DFT results

pristine monoclinic HfO₂(001), surface Hf atom (bonded to 5 O, and to O of the adsorbate; 0.8 Å below the adsorbate-free surface's top heavy atom; one of 2 alike) beside intact adsorbed O3, adsorption density 0.95 nm⁻² / HSE06 ΔSCF on r2SCAN+rVV10 geometries (remark: its lab check passed, but had no case like this; the surface is metastable, as it has a lower form; its calibration, in a metal, may not carry over; at best metastable, as a reacted form is lower; a bond of the surface opens; less sure for a transition metal in a compound) / binding energy E_b of the hafnium 4f7/2 level with respect to the vacuum level of the surface without adsorbates (calibrated to one measured line) 22.13 eV